Si0.5Ge0.5(100)(2×1) surface with one hydrogen atom bonded to each end of every dimer, N atom (in C4H13N2Si; bonded to 2 C and Si; one of 2 alike) of the adsorbed product of the step Si-H* + SiH(NMe2)3 → Si-SiH(NMe2)2* + HNMe2, adsorbed at a surface density of 0.82 × 10¹⁴ per cm² / PBEsol ΔSCF on r²SCAN+rVV10 geometries (remark: its lab check passed, but had no case like this; one random arrangement of the alloy; the product may have lower forms) / N 1s binding energy (referenced to the vacuum level of the adsorbate-free surface, calibrated to one measured line): 402.99 eV
NiHCl(ads) → NiCl(ads) + H(ads) on Al-terminated Ni2Al3(10-11) / rev-vdW-DF2 (remark: this method puts whole depositions too far uphill) / ΔEr (each adsorbed species calculated separately): -0.03 eV
TiCl4 adsorbed on Al-terminated Al3Ti(110) precovered with 5.7 C2H5 per nm², 1.4 nm² cell / rev-vdW-DF2 (remark: this method missed its lab check on clean surfaces) / adsorption energy E_ads (negative = bound): -0.37 eV
gas-phase electron-impact dissociative ionization of ScCl3·THF to ScCl3⁺ + neutral THF, with 2 electrons outgoing, thf: tetrahydrofuran / PBE0-D3(BJ)//ωB97X-D3(BJ) (remark: not checked against measurements) / thermochemical onset at 0 K: 12.35 eV
monoclinic HfO2 in P21/c, In on Hf's site next to interstitial Cu, charge +1, spin 1/2, about C1 symmetry, nucleus: O with 1 Cu at 1.93 Å and 3 Hf at 2.15 to 2.21 Å, 1.93 Å from the atom with the most spin / DD-PBE0 on HSE06 geometries / ¹⁷O isotropic hyperfine coupling constant: -40.0 MHz / axial component of the ¹⁷O hyperfine tensor, (A∥ − A_iso)/2: -16.2 MHz / eQV_zz/h at the ¹⁷O nucleus: -3.19 MHz / spin-up minus spin-down electron count in the atom's Voronoi cell: 0.089 electrons
monoclinic zirconium oxide, magnesium–vacancy defect pair (MgZr–VO), charge +1, spin 1/2, on the O site with 3 Zr at a mean 2.09 Å, about C1 symmetry, nucleus: Zr with 7 O at 2.05 to 2.31 Å, 2.31 Å from the atom with the most spin / r²SCAN on HSE06 geometries (remark: this charge is never the stable one; the isotropic part is numerically unsure by about 3 MHz; the isotropic part lacks core polarization; in a test radical the isotropic part was over 25% off the all-electron value) / ⁹¹Zr Fermi contact term A_iso: 8.34 MHz
c-indium sesquioxide, gallium–zinc defect pair (GaIn–ZnIn), charge 0, spin 1/2, on the In site with 6 O at a mean 2.18 Å and the In site with 6 O at a mean 2.19 Å, about C1 symmetry, nucleus: O with 1 Ga at 2.12 Å and 2 In at 2.21 to 2.31 Å, with the most spin / DD-PBE0 on HSE06 geometries (remark: a lower, rearranged state exists) / ¹⁷O isotropic hyperfine coupling constant: -47.0 MHz / axial component of the ¹⁷O hyperfine tensor, (A∥ − A_iso)/2: -124 MHz / eQV_zz/h at the ¹⁷O nucleus: -13.2 MHz / spin-up minus spin-down electron count in the atom's Voronoi cell: 0.837 electrons
(101)-oriented α-cristobalite SiO2 with a single-silanol surface concentration of 4.9 × 10¹⁴ cm⁻², surface O atom (bonded to Si, and to Sb of the adsorbate; 0.4 Å below the adsorbate-free surface's top heavy atom) beside the adsorbed product of the step O-SbCl2* + Sb(SiMe3)3 → O-SbCl(Sb(SiMe3)2)* + SiMe3Cl (earlier: SbCl3 binds at O-H and loses Cl as HCl), adsorbed at a surface density of 0.61 × 10¹⁴ per cm² / r²SCAN on r²SCAN+rVV10 geometries (remark: the product may have lower forms) / ground-state QTAIM charge of O: -1.48 e
product complex for the gas-phase ligand-exchange reaction Ti(CH3)I3 + Al(CH3)3 → Ti(CH3)2I2 + Al(CH3)2I, spin-zero state / PBE0-D3(BJ)//ωB97X-D3(BJ) (remark: not checked against measurements) / enthalpy change from the free reactants at 298 K: -54.4 kJ mol⁻¹
Rh(CH2CHCH2)(CO)2* dissociation to Rh(CO)2* and CH2CHCH2* on Al–Rh-terminated RhAl(110) with an adlayer of 15.8 Al atoms nm⁻², periodic surface cell of 1.01 square nanometres / harmonic transition-state theory on r²SCAN+rVV10//rev-vdW-DF2 (remark: the same calculation in rev-vdW-DF2 missed its lab check on clean surfaces' barriers; the surface itself rearranges; DFT didn't follow the whole path; the saddle is mainly another motion than the bond's breaking; may be too fast, as any rise to the separated fragments isn't counted) / 200 °C forward rate constant, log10(k/s⁻¹): 12.7 / 300 °C forward rate constant, log10(k/s⁻¹): 12.9 / 400 °C forward rate constant, log10(k/s⁻¹): 13.0 / log10 of the reaction probability per incident gas molecule at 300 °C: 0.0
aqueous-phase HF attack that cleaves the Hf–O bond of the Hf-silicate model cluster Hf(OSiH3)2(OH)-OSiH3, explicit solvation by 3 further H2O, 1 mol dm⁻³ etchant, mechanism in which the metal first coordinates the new ligand / ωB97M-V/C-PCM//B3LYP-D4 (remark: this method missed its lab check; includes the metal's uptake of water; the metal may hold too few waters; forms with a further bridge, which can be much lower, were left out) / Gibbs free energy of association of the separated reactants into the reactant complex at 25 °C: -69.6 kJ mol⁻¹ / Gibbs free energy of the first transition state (Hf-F bond formation) relative to the separated reactants at 25 °C: -27.1 kJ mol⁻¹ / ΔG of the first intermediate (bond unbroken, new non-aqua ligand on the metal) vs. separated reactants at 25 °C: -105.4 kJ mol⁻¹ / relative Gibbs energy of TS2 (3 H transfers, 25 °C, separated reactants = 0): -67.0 kJ mol⁻¹ / ΔG(separated reactants → Int2) at 25 °C, with the bond still intact and a new ligand other than water on the metal: -76.8 kJ mol⁻¹ / free energy at 25 °C of the third activated complex (cleavage of the Hf-O bond) with the separated reactants taken as zero: -43.3 kJ mol⁻¹
B_i in amorphous Ru37Ta37N26, largest-void insertion with ionic relaxation, mean of the per-site values / r²SCAN (remark: a learned potential made the glass) / Bader charge of B at the saddle point of the lowest-barrier hop: 0.58 e / QTAIM atomic volume of B at the saddle point of the hop with the smallest migration barrier: 7.0 Å3 / magnetic moment on B at the transition state for the lowest-energy-barrier hop: 0 Bohr magnetons / closest-atom distance from B at the transition state of the lowest-barrier diffusion hop: 1.42 Å
MnCl2(10-14), reaction Mn* + 2 Cl* + NMe3(g) → Mn vacancy + MnCl2(NMe3)(g) at a top Mn atom (originally bonded to 5 Cl), in-plane supercell area: 1.58 nm2 / r²SCAN+rVV10 (remark: not checked against measurements) / overall reaction energy per atom removed: 1.60 eV
OH-modified Si(111) with one Si–OH bond at every surface Si atom, band of the torsion of OH bonded to Si (mixed with the motion of the slab's own bonds; 5 modes per cell) at the reacting site before the step O-H* + HfCl4 → O-HfCl3* + HCl, slab model with a cell area of 1.2 nm² / r²SCAN+rVV10 (remark: an idealized termination; less sure, as it couples to atoms that were held) / harmonic vibrational frequency of the band's lowest mode: 313 1/cm / harmonic frequency ω of the band's highest-frequency mode: 336 1/cm
Sb(N(CH3)2)3 + Si2H6 → SbH(N(CH3)2)2 + CH3N(CH3)SiH2SiH3 (gas phase) / ωB97M-V//ωB97X-D3(BJ) (remark: not checked against measurements) / ΔH of reaction at 298 K: -26.5 kJ mol⁻¹ / Gibbs free energy of the products relative to the reactants at 100 °C and 1 bar: -38.7 kJ mol⁻¹ / Gibbs free energy of the products relative to the reactants at 200 °C and 1 bar: -41.7 kJ mol⁻¹ / Gibbs free energy of the products relative to the reactants at 300 °C and 1 bar: -44.6 kJ mol⁻¹ / Gibbs free energy of the products relative to the reactants at 400 °C and 1 bar: -47.5 kJ mol⁻¹
bare tetragonal SrTiO3(001), SrO-ended, ordered monolayer of the phosphonic acid C12H27O3P (R-PO(OH)2 → RPO3H* + H*, R = dodecyl, H* on a surface anion), 3-molecule cell, 4.95 molecules/nm² / rev-vdW-DF2 (remark: this kind of calculation missed its lab check; such changes were mostly too negative) / work function change upon coating (vacuum level shift, no band bending): 1.71 eV
a-In-Ga-O (cation ratio In:Ga = 2:1), In atom (bonded to 5 O at 2.04 to 2.16 Å), undefected host, quenched structure no. 3 / LAK on r²SCAN geometries (remark: such values missed their lab check, which had only other elements; a learned potential made the glass) / C_Q (e²qQ/h) of ¹¹⁵In: 342 MHz
non-crystalline InGaZnO4 formed by cooling at 270 kelvin per picosecond, In atom (with a share of the trapped electrons; neighbours O at 2.08, 2.10 and 2.23 Å; nearest metal Zn at 2.66 Å; 1.57 Å from the defect) at an O vacancy with one H 3.5 Å away (charge -1; as H on metal; the missing O was bonded to 1 In and 3 Zn; the metals nearest to the vacant site are In at 1.6 Å, In at 1.8 Å, Zn at 2.0 Å, Zn at 3.6 Å and In at 3.9 Å) / r²SCAN (remark: a learned potential made the glass; metals trap two of the electrons, and in HSE06 such forms are almost never as stable as charge +1; includes a lasting rearrangement of the glass) / defect-induced increase in the s-electron population of the atom's sphere: 0.17
reaction Mo(CH2CHCH2)Cp(CO)2* → Mo(CH2CHCH2)(CO)2* + (Cp)* on Mo(110) precovered with 1.1 (Cp) per nm², periodic surface cell of 1.75 square nanometres / harmonic transition-state theory on r²SCAN+rVV10//rev-vdW-DF2 (remark: the same calculation in rev-vdW-DF2 missed its lab check on clean surfaces' barriers; the saddle has no imaginary mode on a rigid slab; a lower path may have been missed; DFT didn't follow the whole path; may be too fast, as any rise to the separated fragments isn't counted) / base-10 logarithm of the reaction probability per incident gas molecule at 300 °C, if not blocked by the layer: 0.0
Tb-doped polar orthorhombic HfO2 (Pca2₁) with Tb on 6.25% of cation sites and charge-compensating vacancies on 1.56% of O sites, fully relaxed, one Hf30Tb2O63 SQS, uniform shift-across (SA) switching path through Pbcm, O passing through the cation planes / r²SCAN+rVV10 (remark: not checked against measurements) / polarisation switching barrier: 161.1 meV per formula unit / reaction energy of polarization switching, E_final − E_initial, without dopant rearrangement: 3.6 meV per formula unit / ½ΔP on switching, c-axis component: 67.0 μC/cm2
AlN(10-10), with one OH on each top Al and one H on each top N, gain peak (mostly the antisymmetric deformation of CH3 bonded to N) in the infrared difference spectrum (after less before, reacting groups only, field normal to the surface, 20 cm-1 line width) of the step O-H* + Hf(NMe2)4 → O-Hf(NMe2)3* + HNMe2, 0.9 nm² cell / r²SCAN+rVV10 (remark: noisy force constants; the product may have lower forms) / band position (harmonic approximation): 1469 1/cm
Cl diffusion along the coincidence interface of Rh(111) with O-terminated α-quartz SiO2(0001), matched at 13:4 surface cells, rotated by 13.9°, SiO2 strained by -1.5% and -1.5% / RPBE (remark: the same calculation in r2SCAN missed its lab check; an idealized interface; metastable, as the host can rebuild around the defect) / Cl interstitial(cy) energy relative to the Cl ground-state configuration there: 1.03 eV
zinc blende gallium(III) arsenide, bismuth on the gallium site (BiGa), global-minimum configuration found for each charge state / DD-r²SCAN / elastic dipole P at charge 0, with Pij = P δij (positive for expansion of the host): 11.1 eV
BiSbTe3 in P2/m, Ga on Sb's site, an ordered alloy / HSE06 (remark: a further charge may be stable; a charge may not be stable; a lower state may be missing; this method missed its lab check) / lower limit of the stable charge states: -2 e
Ta2O5 (amorphous, 4.7 surface OH per nm²), Al atom (in C4H10AlO; bonded to O and C, and to 2 O of the surface) of the adsorbed product of the step O-H* + AlMe2(OiPr) → O-AlMe(OiPr)* + CH4, adsorbed at a surface density of 0.79 × 10¹⁴ per cm² / r²SCAN on r²SCAN+rVV10 geometries (remark: one small patch, and a learned potential made the glass; the surface is metastable, as it has a lower form; the product may have lower forms) / ground-state QTAIM charge of Al: 2.41 e / net Bader charge of the core-ionized aluminum atom, core-hole charge included: 2.74 e / increase in the adsorbate's Bader electron population with the core hole (an overestimate of the charge transfer): 0.26
Sb adatom on Ru(10-10) / PBEsol / adatom–Ru bond length (shortest) at the most stable site: 2.68 Å / had at the global-minimum site (zero at the clean surface's outermost atom): 1.64 Å / Bader charge in the ground-state adsorption site: 0.19 e / absolute Hirshfeld spin moment of the adatom at its most stable site: 0.00 Bohr magnetons
substitutional C on an O site with added H near the amorphous Al2O3/amorphous InGaZnO4 interface, 6.3 angstroms inside the InGaZnO4 (amorphous) from interface 2 / HISS (remark: one site in one model; one charge is only metastable; the passivant doesn't stay bonded at the defect; includes a wider rearrangement of the stack; an unsure charge correction; the same calculation in HSE06 missed its lab check) / +5/+4 trap level above the valence band edge of amorphous InGaZnO4: 6.55 eV
HF-mediated Ga–As bond scission in the GaAs model cluster Ga(OH)2(H2O)-AsH2 in water, explicit solvation by 2 further H2O, 1 mol dm⁻³ etchant, mechanism in which the metal first coordinates the new ligand / ωB97M-V/SMD//B3LYP-D4 (remark: this method missed its lab check; in ωB97M-V/SMD it lies below a neighboring minimum, so is no barrier from that side; includes the metal's uptake of water; the metal may hold too few waters) / free energy at 25 °C of the third activated complex (cleavage of the Ga-As bond) with the separated reactants taken as zero: -6.2 kJ mol⁻¹
bare Rh(111), surface Rh atom (bonded to 9 Rh, and to Cl of the adsorbate; level with the adsorbate-free surface's top heavy atom; one of 6 alike) beside reacted WOCl4 (split into Cl2OW (on Rh) and 2 × Cl (on Rh)), coverage 1.01 per nm² / r²SCAN on r²SCAN+rVV10 geometries (remark: other products may be lower) / ground-state QTAIM charge of Rh: 0.09 e / net Bader charge of the core-ionized rhodium atom, core-hole charge included: -0.04 e / highest minus lowest initial-state Rh 3d5/2 core-level shift (CLS) among like atoms: 0.12 eV
4H-silicon carbide, chlorine–phosphorus defect pair (ClC–PSi), global-minimum configuration found for each charge state / HSE06 (remark: not checked against measurements) / lowest principal value of the force dipole tensor at defect charge q = 0 (positive when it dilates the crystal): 12.6 eV / median of the three elastic dipole tensor eigenvalues for the defect with charge 0 (positive when the crystal tends to expand): 18.0 eV / elastic dipole tensor, max. principal value (q = 0, > 0 for expansion): 22.5 eV
single Mo atom adsorbed on the Au(111) surface at a biaxial tensile strain of 3% / r²SCAN+rVV10 (remark: the adatom is metastable, as it's lower once it enters or rearranges the surface; functionals disagree on its spin) / place-exchange energy with a surface atom: -1.135 eV
interstitial Na near the interface of SiO2 on Si3N4, 4.8 Å into the amorphous Si3N4 from interface 2, bonded to 1 H + 3 N at charge +1 / r²SCAN (remark: one site in one model; shallow levels aren't counted) / charge state stable throughout the band gap of amorphous Si3N4: 1 e